{"formula": "Mo Σ3(112) GB + O (interstitial, site 1)", "xc": "LDA (VASP, on a learned potential's structure, mesh ang: 32)", "segregation energy per defect [eV]": -1.68, "grain boundary energy [J/m^2]": -1.59}
{"formula": "As hopping along O-Si⁴⁺-O at a Si(111)/SiO2 interface, model A (around 8: Si-O-Si 131° and 117°)", "xc": "HSE06 (VASP, on relaxed structures, cutoff ev: 600, fock grid: Normal)", "formation energy (reference: atom in c-Si) [eV]": 3.77}
{"formula": "Σ11(113) boundary of cobalt with C solute in interstice 1", "xc": "LDA (VASP, mesh ang: 32)", "segregation energy per defect [eV]": -0.0800, "grain boundary energy [J/m^2]": 0.41}
{"formula": "pathway for CF2 insertion into the H3Si-NH2 bond", "xc": "MP2 (PySCF)", "E(TS) − E(separated reactants) for insertion [kJ mol⁻¹]": 12.03}